First-principles data

| formula | case | functional | remark | energy barrier for moving the defect-free domain wall over the same wall area [eV] |
|---|---|---|---|---|
| polar orthorhombic Pca2₁ HfO2 with Si on an Hf site paired with a vacant O site at the 180° domain wall on (100) | reversed-tetragonal wall with registered polar layers, Q = 0, defect parts at (0, 0, 0) and (0.25, -0.25, 0.25) in the non-polar parent's cell, O on a 3-fold site, one defect per 51 Å² of domain wall, DW motion with oxygen crossing the cation layer | r2SCAN+rVV10 | not checked against measurements | 0.097 |